r2SCAN+rVV10 run on amorphous SiO2 with 4.1 OH per nm², etch step (*O)2SiF2 + CH3F(g) → (*O)SiF3 + *OCH3 (CH3F breaking the Si-O back bond; once the site has reacted with 1 HF), at the Si that starts bonded to F at 1.57, F at 1.58, O at 1.60 and O at 1.61 Å, whose 1.61 Å bond breaks, 1.45 nm² cell (remark: one patch of a glass that a learned potential made; one site of one small amorphous model; the surface is metastable, as it has a lower form; charges from the smooth valence density) finished: total Bader charge of the atoms that came from the gas (at the transition state) = -0.10 e, total Bader charge of the atoms that came from the gas (with the products adsorbed) = -0.24 e
harmonic transition-state theory on rev-vdW-DF2 run on the reaction Ta(CH3)Cl* → Ta(CH3)* + Cl* on Al-terminated Al3Ta(110) (remark: this method missed its lab check on barriers) finished: log10 of the forward rate constant in s⁻¹ (200 °C) = 4.1, log10 of the forward rate constant in s⁻¹ (300 °C) = 5.6, log10 of the forward rate constant in s⁻¹ (400 °C) = 6.6, log10 of the backward rate constant in s⁻¹ (300 °C, per site at unit coverages) = 11.4
RPBE//rev-vdW-DF2 run on TiCl adsorbed on Si-terminated C54-TiSi2(111) (remark: the same calculation in rev-vdW-DF2 missed its lab check) finished: formation energy (against Ti(s), HCl(g) and H2(g)) = -2.18 eV
RPBE//rev-vdW-DF2 run on SiOH adsorbed on Ru/Si-terminated CsCl-type RuSi(110) (remark: the same calculation in rev-vdW-DF2 missed its lab check) finished: formation energy (against H2O(g), SiH4(g) and H2(g)) = -1.02 eV
HSE06 on r2SCAN geometries run on amorphous multicomponent oxide with In, Ga and Zn cations in a mole ratio of 2:1:2, O atom (bonded to 3 In and 1 Zn; 2.88 Å from the defect) at an O vacancy holding two H (charge +2; as one H on metal and a hydroxyl; the missing O was bonded to 2 In, 1 Ga and 1 Zn; nearest metals Zn at 1.9 Å, In at 2.2 Å, Ga at 2.4 Å, In at 2.6 Å and Zn at 3.2 Å) (remark: such values missed their lab check; a learned potential made the glass) finished: quadrupole coupling C_Q of ¹⁷O = 3.35 MHz
HSE06 (relaxed in HSE06) run on an interstitial O2 molecule in amorphous In-Ga-Zn oxide (In:Ga:Zn = 5:1:3) (remark: a learned potential made the glass; not checked against measurements, and a related check on crystals missed) finished: standard deviation over sites beside voids of the transition level (0/-1) = 0.31 eV, standard deviation over sites beside voids of the transition level (-1/-2) = 0.30 eV
r2SCAN ΔSCF on r2SCAN+rVV10 geometries run on clean (100) surface of silicon with p(2×2) ordering of buckled dimers, F atom (bonded to Si of the surface) of reacted SiF4 (split into F3Si (on Si) and F (on Si)), 0.85 nm⁻² coverage (remark: not checked against measurements; other products may be lower) finished: core-level F 1s binding-energy shift (relative to F bonded to Si in gaseous SiF4) = -4.06 eV, initial-state part of the F 1s shift (relative to F bonded to Si in gaseous SiF4) = -1.00 eV, final-state (screening) part of the F 1s shift (relative to F bonded to Si in gaseous SiF4) = -3.06 eV
r2SCAN + Landauer transport run on hcp-Ru(0001)/fcc-Rh(111) heterointerface, mean of 3 small samples, listed from the bottom up, strained by up to 0.3%, close-packed rows parallel, with about 50% of the atoms exchanged at random between the two interfacial planes (remark: this method missed its lab check on sharp joins of pure metals; the mixing is imposed, and needn't be stable; it has moments that may be an artifact) finished: specific resistance = 0.319 fΩ m²
rev-vdW-DF2 with spin-orbit coupling run on van der Waals stack of 3 H-phase MoTe2 sheets in the order AbA, BaB, AbA, stacking order: bottom → top, anions: uppercase (remark: not checked against measurements) finished: mean electrostatic potential at layer 2's atoms minus layer 1's (from the bottom) = 8.3 mV, mean electrostatic potential at layer 3's atoms minus layer 2's (from the bottom) = -8.3 mV
ωB97M-V/SMD//B3LYP-D4 with no outer waters run on aqueous conversion of [HfCl2(OH)2(H2O)2] (distorted octahedral, singlet) to [HfCl2(OH)2(H2O)3] (capped octahedral, singlet), balancing H2O in the liquid state (remark: not checked against measurements) finished: standard Gibbs energy change at 25 °C = 26.2 kJ/mol
rev-vdW-DF2//r2SCAN+rVV10 run on hydroxylated monoclinic ZrO2(-111), with 4.5 bridging OH per nm², after replacing 0.8 OH per nm² by F, 1.33 nm² cell finished: shift of the vacuum level from the unmodified surface (against the potential deep in the slab) = 0.31 eV
PBE0-D3(BJ) on r2SCAN+rVV10 geometries run on H-containing amorphous SiBCN (8 at.% H, simulated as Si28B24N54C8H10), reaction Si-N + H2O → Si-OH + H-N of one molecule with one Si-N bond, at one representative 1.71 Å Si–N bond, attacked Si coordinated by 3 N and 1 C, leaving N by 1 H and 2 Si at 114° and 128° to that bond (remark: the glass is a bond-switching model; this glass's gap and easiest reactions may be those of defects) finished: theoretical gap of the cell at Γ (before the molecule comes) = 3.82 eV, theoretical gap of the cell at Γ (with the molecule beside it, before it reacts) = 3.83 eV
B3LYP-D4/C-PCM run on third transition state in the aqueous cleavage of the Si-F bond of Si(OH)3-F by water (helped by F⁻), 3 further explicit waters, etchant at 1 mol/L, associative path; at this point: Si-F breaks and H transfer finished: Si-F distance (bond to the leaving group) = 2.176 Å, magnitude of the imaginary frequency = 188 cm-1
ωB97X-D3(BJ) run on product complex of the gas-phase reaction Hf(CH3)2Cp2 + Si(OH)(OSiH3)3 → Hf(CH3)Cp2(OH) + Si(CH3)(OSiH3)3, singlet; second reactant: a molecular model of a lone silanol; surface modeled: silica finished: entropy at 298 K and 1 bar relative to the separated reactants = -214.2 J/(mol K), total Hirshfeld charge on the first reactant's atoms = 0.21 e
a mean-field microkinetic model on r2SCAN+rVV10//rev-vdW-DF2 (worse than guessing on published processes) run on thermal ALD of WSi2 on Si-terminated tetragonal WSi2(112) from WBr5, then SiH3N(CH3)2, doses: 10 Pa for 2 s then 100 Pa for 10 s, with 5 s purges (remark: this model missed its lab check; growth from the precursor alone may be false; some by-products' volatility is assumed; saturation is unsure, as dense layers rebuild the surface; self-limited growth; the amount may depend on the film's assumed reach) finished: net Si growth per cycle (300 °C) = 3.7 atoms/nm², net W growth per cycle (300 °C) = 1.8 atoms/nm², net Si growth per cycle (400 °C) = 6.2 atoms/nm², net W growth per cycle (400 °C) = 3.1 atoms/nm²
r2SCAN ΔSCF on r2SCAN+rVV10 geometries run on clean Ru(0001), C atom (bonded to 2 H and 2 C; one of 2 alike) of intact adsorbed (benzene)(1,3-cyclohexadiene)ruthenium, 0.99 nm⁻² coverage (remark: its lab check passed, but had no case like this; partly dissociated, with a bond stretched by over 18%; at best metastable, as a reacted form is lower; the hole is probably overscreened in this small cell; a charge-transfer final state, so the main line may lie higher) finished: core-level C 1s binding energy (from the Fermi level, calibrated to one measured line) = 284.91 eV
harmonic transition-state theory on rev-vdW-DF2 run on Al(CH3)3* + RhF6* → Al(CH3)3F* + RhF5* on Rh(111) (remark: this method missed its lab check on barriers; a lower minimum lies just before the saddle; only an estimate, as no saddle converged; further bonds break past the saddle) finished: log10 of the forward rate constant in s⁻¹ (200 °C, per site at unit coverages) = 13.0, log10 of the forward rate constant in s⁻¹ (300 °C, per site at unit coverages) = 13.1, log10 of the forward rate constant in s⁻¹ (400 °C, per site at unit coverages) = 13.1
rev-vdW-DF2 run on substitutional Zn on the B site next to V_N in suspended monolayer h-BN (remark: the conduction band edge is a weakly bound state; such values missed their lab check) finished: transition level below conduction band (0/-1) = 0.38 eV
PBEsol run on polar orthorhombic (Pca21) Hf0.5Zr0.5O2 with Al on 6.25% of the cation sites and compensating vacancies on 1.56% of the O sites, (111) film at +1% biaxial strain, one quasi-random Hf15Zr15Al2O63 cell, uniform polarization reversal with the polar and spacer layers swapping roles (remark: the same calculation in r2SCAN+rVV10 missed its lab check; another path to the same state is lower; real films switch at far lower fields) finished: intrinsic coercive field from the path's steepest slope (forward) = 11.3 MV/cm, intrinsic coercive field from the path's steepest slope (backward) = 8.1 MV/cm
r2SCAN run on amorphous InGaZnO4 of low density (4.75 g/cm³), O atom (bonded to 2 In and 2 Zn; 3.98 Å from the defect) at interstitial H (charge -1; as H on metal; nearest metals In at 1.9 Å, In at 2.1 Å, In at 2.8 Å, In at 2.8 Å and Zn at 2.9 Å) (remark: not checked against measurements; a learned potential made the glass; the structure isn't a minimum in HSE06; usually not the lowest form at this charge; without the cell's charged background, about 0.2 eV higher per unit of positive charge; with the core hole its sign may differ) finished: initial-state O 1s binding-energy shift (relative to its element's mean in the defect-free film) = -0.24 eV, initial-state O 1s binding-energy shift (relative to the same atom without the defect) = -0.20 eV
scalar-relativistic ωB97M-V run on single gas-phase pair of neutral Rb and Sn atoms, lowest-energy electronic solution found, vs. two non-interacting atoms (remark: not checked against measurements) finished: interaction energy (0.7 Å apart) = 939.1 eV, interaction energy (0.8 Å apart) = 571.0 eV, interaction energy (0.9 Å apart) = 353.5 eV, interaction energy (1 Å apart) = 227.2 eV, interaction energy (1.1 Å apart) = 151.3 eV, interaction energy (1.2 Å apart) = 103.3 eV
a collision-limit estimate on CCSD(T)//PBE0-D3(BJ) run on gas-phase reaction [Cu(NMe2)]2 → 2 Cu(NMe2) (remark: not checked against measurements) finished: log10 of an upper bound on the high-pressure rate constant in s⁻¹ (200 °C) = -9.9, log10 of an upper bound on the high-pressure rate constant in s⁻¹ (300 °C) = -4.7, log10 of an upper bound on the high-pressure rate constant in s⁻¹ (400 °C) = -1.1
ωB97M-V//r2SCAN+rVV10 run on amorphous Si3N4 with 4.3 NH2 and 4.3 NH per nm², reaction NH2* + toluidine → C7H8N* + NH3 (toluidine = p-toluidine), 1.16 nm² cell (remark: r2SCAN+rVV10 missed its lab check on barriers; crowded by its periodic images; its edge-sharing tetrahedra may be unusually reactive; one patch of a glass that a learned potential made; the slab has a lower form) finished: activation barrier (from the adsorbed state) = 1.96 eV, transition-state energy (relative to the separated reactants) = 1.01 eV
r2SCAN+rVV10 run on hydroxylated (0001) surface of α-Al2O3 at a bridging OH coverage of 15.3 nm⁻², gain peak (mostly the O-H stretch of weakly hydrogen-bonded OH bonded to two Al; the higher in wavenumber of 2 such) in the infrared difference spectrum (after less before, reacting groups only, field normal to the surface, 20 cm-1 line width) of the step O-H* + SiMe3(NMe2) → O-SiMe3* + HNMe2, simulation cell of 1.4 nm² (remark: such values missed their lab check in r2SCAN+rVV10; the product may have lower forms) finished: harmonic wavenumber = 3880 cm-1
RPBE//r2SCAN+rVV10 run on beta-ZrF4 (100), ligand transfer F* + TiCl4 → Cl* + TiFCl3, which hands Cl to a top Zr atom (originally bonded to 6 F), cell area 1.54 nm² (remark: r2SCAN+rVV10 missed its lab check on barriers; a higher saddle may lie on the way; a lower path may exist; the saddle may be that of another motion) finished: activation barrier (from the adsorbed state) = 0.28 eV, transition-state energy (relative to the separated reactants) = 1.04 eV, reverse barrier (from the adsorbed products) = 0.03 eV, overall barrier (largest rise from any state to a later one, desorption included) = 1.04 eV
rev-vdW-DF2//r2SCAN+rVV10 run on otherwise bare GaN(10-10) surface under −3.0% biaxial strain, reaction H* + H* → H2(g) (recombinative desorption) at two bonded surface atoms (Ga-H and N-H), surface supercell of 1.24 nm² (remark: not checked against measurements) finished: reaction energy (to the separated products) = 1.82 eV, reaction energy (to the adsorbed products, before desorption) = 1.70 eV, desorption energy of the gaseous product = 0.12 eV
r2SCAN run on W_Ga close to the interface of the a-SiO2/a-InGaZnO4 heterostructure, model no. 2, a-InGaZnO4 side of interface 1, d = 2.5 Å (remark: one site in one model; shallow levels aren't counted; includes a wider rearrangement of the stack) finished: stable charge across the gap of amorphous InGaZnO4 = 3 e
PBEsol run on BiPdSe (space group P213), r2SCAN structure finished: ballistic conductance per area (across the (001) plane) = 0.311 ×10¹⁵ S/m², ballistic conductance per area (across the (110) plane) = 0.290 ×10¹⁵ S/m², ballistic conductance per area (across the (111) plane) = 0.294 ×10¹⁵ S/m²
ωB97M-V//ωB97X-D3(BJ) run on SiHBr3 → SiBr3 + H (gas phase) (remark: not checked against measurements) finished: bond dissociation energy at 0 K = 3.75 eV
r2SCAN+rVV10 run on Cl-covered InP(110) at a coverage of 12.2 Cl atoms/nm², starting from the clean surface, removal of one surface atom as InCl(g), cell area 1.47 nm² (remark: not checked against measurements; a rebuilt layer, which a real surface needn't reach; an upper bound) finished: removal energy (at the easiest site found, with any ligands taken from the surface) = 2.54 eV
r2SCAN run on amorphous multicomponent oxide with In, Ga and Zn cations in a mole ratio of 2:2:1, O atom (bonded to 2 In and 1 Zn; 3.21 Å from the defect) at interstitial H (charge +1; as a hydroxyl; nearest metals Zn at 2.5 Å, Zn at 2.7 Å, Ga at 2.8 Å, In at 2.8 Å and In at 2.9 Å) (remark: such values missed their lab check; a learned potential made the glass) finished: quadrupole coupling C_Q of ¹⁷O = 5.64 MHz, field-gradient asymmetry η = 0.31
r2SCAN run on doubly H-occupied O vacancy in amorphous indium gallium zinc oxide (In:Ga:Zn = 10:1:1) (remark: a learned potential made the glass; not checked against measurements; in r2SCAN it would probably ionise first at some sites) finished: standard deviation over sites of the lowest single-hop barrier (charge 0, H moves among the metals) = 0.28 eV